Simulation summary

Crystal  Symmetry  Functional  Average nearest-neighbor distance at the 12-coordinate Ca site [Å]
CaInGe  C2/m  DFT-r2SCAN  3.380